Computed values

HISS predicts that hexagonal Fe6InGaB (P-6, #174) (ISPIN = 1) has a theoretical energy band gap of 0.00 eV.
HSE06 predicts that triclinic SnGe2C3Si2 (P1, #1) has a theoretical energy band gap of 0.61 eV.
MACE-MPA-0 (machine-learned potential) predicts that Sc3TaCo4 (P4/mmm) has a Voigt–Reuss–Hill shear modulus of 60.31 GPa, a Hill-averaged Young's modulus of 157.1 GPa, a C11 of 241.6 GPa, a C12 of 89.49 GPa, a C13 of 82.85 GPa and a C33 of 202.2 GPa.
r²SCAN+D3(BJ) gives TiSHCl (R3m) a me* of 1.66 m_e.
r2SCAN gives tetragonal AgCu (P4/mmm, #123) (-2% [100] uniaxial strain) a lattice parameter c of 3.743 Å, a calculated density of 9.900 g cm⁻³, a mean nearest-neighbour (NN) spacing of 2.710 Å, a d_min(Cu–first shell) of 2.710 Å, a largest Cu–ligand distance in the first coordination shell of 2.790 Å and a mean strain normal to the load axis of 0.843 %. Measurements on unstrained AgCu (amorphous) find a density of 9.75 g/cm³ (metallic glass).
HSE06 predicts that MnP-type ZrTe (Pnma) (at 2 GPa) has a mean density of states in a window of roughly ±0.2 eV centred on EF of 0.311 states/eV per atom.
HSE06 predicts that tetragonal ScCu2Zn (P4/mmm, #123) has a C13 of 80.69 GPa, a C33 of 130.0 GPa, a C44 of 58.62 GPa, a Hill-averaged Poisson ratio of 0.298, a longitudinal wave velocity of the polycrystalline aggregate of 4.879 km/s and a vt (polycrystal) of 2.615 km/s.
HSE06 gives rhombohedral LaAgSeTe (R-3m, #166) a theoretical Eg^dir of 2.159 eV.